compound  symmetry  functional  remark  result  lab value
Gd₁₂Ru₂Cu₃Ag₂  Imm2  DFT-r2SCAN  the magnetic order is undecided  max. atomic moment 7.22 Bohr magnetons; saturation magnetisation μ_0M_s 2.17 T; abs(P(EF)) 5 %; FM stabilisation energy against the most favourable competing order 4 meV per magnetic atom  -
VO2  P21/c  r2SCAN+U  -  max. atomic moment 0.80 Bohr magnetons; saturation magnetisation μ_0M_s 0.35 T; FM stabilisation energy against the most favourable competing order 15 meV per magnetic atom  -
MnNi₃H  P6₃/mmc  DFT-r2SCAN  -  max. atomic moment 3.70 Bohr magnetons; saturation magnetisation μ_0M_s 1.32 T; abs(P(EF)) 52 %; FM stabilisation energy against the most favourable competing order 49.7 meV per magnetic atom  -
Ba2BiCuO6  Fm-3m  DFT-r2SCAN  -  max. atomic moment 0.68 Bohr magnetons; saturation magnetisation μ_0M_s 0.00 T; abs(P(EF)) 0.0 %; FM stabilisation energy against the most favourable competing order -55 meV per magnetic atom  -
MgVO3  Pnma  DFT-r2SCAN  -  max. atomic moment 0.82 Bohr magnetons; saturation magnetisation μ_0M_s 0.25 T; abs(P(EF)) 100 %; FM stabilisation energy against the most favourable competing order 5 meV per magnetic atom  -
UIrPN  P4/nmm  DFT-r2SCAN  the magnetic order is undecided  max. atomic moment 1.45 Bohr magnetons; saturation magnetisation μ_0M_s 0.00 T; abs(P(EF)) 0.0 %; FM stabilisation energy against the most favourable competing order -1 meV per magnetic atom  -
Th2Co15Zn2  R-3m  DFT-r2SCAN  -  max. atomic moment 1.82 Bohr magnetons; saturation magnetisation μ_0M_s 1.05 T; abs(P(EF)) 53 %; FM stabilisation energy against the most favourable competing order 145 meV per magnetic atom  -
V₄S₉Br₄  P4/nmm  r2SCAN+rVV10  -  max. atomic moment 1.28 Bohr magnetons; saturation magnetisation μ_0M_s 0.00 T; FM stabilisation energy against the most favourable competing order -44 meV per magnetic atom  -
YCd  Cmcm  DFT-r2SCAN  -  max. atomic moment 0.17 Bohr magnetons; saturation magnetisation μ_0M_s 0.08 T; abs(P(EF)) 35 %; FM stabilisation energy against the most favourable competing order 18 meV per magnetic atom  -
CdNiCrO₄  Imma  r2SCAN+U  -  max. atomic moment 2.15 Bohr magnetons; saturation magnetisation μ_0M_s 0.59 T; abs(P(EF)) 100 %; FM stabilisation energy against the most favourable competing order 21 meV per magnetic atom  -
spinel ZnNi₂O₄  -  DFT-r2SCAN  -  max. atomic moment 0.96 Bohr magnetons; saturation magnetisation μ_0M_s 0.34 T; abs(P(EF)) 100 %; FM stabilisation energy against the most favourable competing order 6 meV per magnetic atom  -
Ba₂VSi₂O₇Te  Pba2  r2SCAN+U  -  max. atomic moment 1.10 Bohr magnetons; saturation magnetisation μ_0M_s 0.00 T; FM stabilisation energy against the most favourable competing order -2 meV per magnetic atom  -
Cu2MnSiSe4  I-42m  r2SCAN+rVV10  -  max. atomic moment 4.26 Bohr magnetons; saturation magnetisation μ_0M_s 0.00 T; FM stabilisation energy against the most favourable competing order -7.3 meV per magnetic atom  -
yttrium manganite  P2₁/m  r2SCAN+U+rVV10  -  max. atomic moment 3.31 Bohr magnetons; saturation magnetisation μ_0M_s 0.00 T; FM stabilisation energy against the most favourable competing order -18 meV per magnetic atom  YMnO3 (hexagonal, P63cm): ordered moment = 3.3 μB (for Mn, 10 K, neutron powder diffraction), saturation moment per atom = 0.04 μB (in a saturating field, average per Mn over oxygen-deficient strained film on Al2O3 with coexisting ferromagnetic and antiferromagnetic regions, SQUID magnetometry)
LiLa  Pm3̄m  DFT-r2SCAN  -  max. atomic moment 0.24 Bohr magnetons; saturation magnetisation μ_0M_s 0.12 T; abs(P(EF)) 2 %; FM stabilisation energy against the most favourable competing order 9 meV per magnetic atom  -
RbW₂OF₅  F222  r2SCAN+rVV10  -  max. atomic moment 0.66 Bohr magnetons; saturation magnetisation μ_0M_s 0.00 T  -